DFT results

r2SCAN+rVV10 predicts that the (10-11) surface of LiMgSb (P63mc) has a surface energy of 0.64 J m⁻². r²SCAN gives trigonal In3Pd2 (P-3m1) an atomic volume of 20.0 A^3/atom. r2SCAN+rVV10 gives monoclinic CrTe3O12 (P2_1) a magnetic moment of 0.00 μ_B/atom. r2SCAN+rVV10 gives monoclinic AlGaSe3 (Cc) a crystal density of 4.47 g/cm3, a formation energy with respect to competing phases of 8 meV per atom and a cohesive energy per atom of 3.80 eV atom⁻¹. HSE gives TbLu3Br6 (P2/m) (remark: 4f levels left out) a calculated smallest direct band-gap energy Eg,dir of 1.33 eV. r2SCAN+U predicts that NaCrV4O12 (C2/c) has an overpotential for water oxidation to O₂ of 0.59 V, a ΔG(OH* → O*) of 1.17 eV and a Gibbs free energy of OH adsorption of 1.17 eV. Experimentally, NbS2 (phase not stated) has a formation enthalpy of -356 kJ/mol (298.15 K). r2SCAN+rVV10 predicts that NbS2 (P-62c) has a formation energy per atom of -1.21 eV atom⁻¹. r2SCAN+rVV10 gives trigonal Sn2Cd3TeI6Br2 (P-3m1) an atomic volume of 34.7 A^3/atom. r²SCAN predicts that a neutral Ca vacancy in Ca2Mg3AgAs4 (P-3m1) (Ca-rich) has an E_form of 5.10 eV. r2SCAN+rVV10 predicts that the (10-10) surface of Co20TaSe42 (P-3) (no spin) has a surface energy of 1.00 J m⁻². r²SCAN predicts that stannite Cu2HgSnSe4 (I-42m) has a formation energy per atom of -0.33 eV atom⁻¹. HSE gives rhombohedral Ti15Sr16TeO48 (R3m) (NM calculation) a formation energy per atom of -3.16 eV atom⁻¹. r2SCAN+rVV10 gives langasite-type TaAl3Sr3Si2O14 an atomic volume of 12.6 A^3/atom. r2SCAN+rVV10 gives ZnTiN2 (Pmc21) a crystal density of 4.93 g/cm3, a formation energy with respect to competing phases of 44 meV per atom and a cohesive energy per atom of 5.11 eV atom⁻¹. r2SCAN+rVV10 predicts that La3Ga2O2Br (I-4m2) has a crystal density of 6.19 g/cm3, a formation energy with respect to competing phases of 114 meV per atom, a cohesive energy per atom of 5.48 eV atom⁻¹ and a N(EF) of 0.38 per eV per atom. r²SCAN gives tetragonal ordered Hf0.5Zr1.5Se (P4mm) an atomic volume of 21.5 A^3/atom.